Crystal & Space group & Theory & Enthalpy of formation [eV per atom] & measured \\
\hline
MoO3 & Fdd2 & DFT (r2SCAN) & -1.99 & MoO3 (molybdite, Pnma): formation enthalpy -745.2 kJ/mol (298 K) \\
CuAl & #198 & DFT (r2SCAN) & -0.17 & CuAl (C2/m): formation enthalpy -0.212 eV/atom (298 K) \\
MgRu2Ge2 & I4/mmm & DFT (r2SCAN) & -0.29 & - \\
K$_2$PbOTe & #2 & DFT (r2SCAN) & -1.17 & - \\
SrPbPt$_2$O$_6$ & #11 & DFT (r2SCAN) & -1.25 & - \\
Ca$_6$Zn$_2$As$_2$Se$_5$ & #166 & r2SCAN+rVV10 & -1.82 & - \\
W$_{12}$FeAl & #65 & DFT (r2SCAN) & 0.02 & - \\
LaIr$_2$Si & #141 & DFT (r2SCAN) & -1.08 & - \\
HfNb$_3$N$_6$ & #11 & DFT (r2SCAN) & -1.27 & - \\
K$_2$Cu$_6$P$_5$ & #139 & DFT (r2SCAN) & -0.21 & - \\
Co$_2$Si$_3$P & #224 & DFT (r2SCAN) & -0.36 & - \\
AcCu$_2$Si$_2$ & #139 & DFT (r2SCAN) & -0.52 & - \\
La$_8$Ti$_7$TcSb$_8$O$_{48}$ & #149 & r2SCANh & -2.80 & - \\
InAl$_3$Sb$_4$ & #25 & r2SCAN+rVV10 & -0.22 & - \\
Hf4C3As & P63/mmc & DFT (r2SCAN) & -1.12 & - \\
Cd₂RuCl₆ & Pnnm & r2SCAN+rVV10 & -1.11 & - \\
AlSiP & #160 & DFT (r2SCAN) & -0.44 & - \\
MgZnO$_2$ & #65 & SCAN & -2.24 & - \\
InGa$_3$Sb$_2$As$_2$ & #5 & r2SCAN+rVV10 & -0.29 & - \\
Pb2Sc14N10S3 & P-6m2 & DFT (r2SCAN) & -1.85 & - \\
Cd$_{14}$TiSe$_{16}$ & #113 & r2SCAN+rVV10 & -0.75 & - \\
LuTe$_3$ & #4 & r2SCAN+D4 & -0.87 & - \\
cristobalite-type BPO4 & I-4 & r2SCAN+rVV10 & -2.52 & - \\
BaGeO3 & P21/c & DFT (r2SCAN) & -2.48 & - \\